crystal	symmetry	functional	D(E) averaged from about 0.2 eV below to about 0.2 eV above EF [states/eV per atom]	average Fermi velocity [10⁵ m/s]
Rh2CuAl	Fm-3m, no. 225	HSEsol+SOC	0.477	6.958